Within MACE-MPA-0 (machine-learned potential), TiW₂Al₅ (space group P4/mmm, #123) (+0.5% strain applied along the [110] axis) is found to have an E_strain of 0.293 meV per atom and an axial stress under uniaxial loading (tensile positive) of 1.249 GPa.
PtPd2Cu9 (space group P4/mmm) (-3% uniaxial strain along [100]) was studied in EAM (force field), where its E_strain equals 1.561 meV per atom and its axial stress under uniaxial loading (tensile positive) equals -1.324 GPa.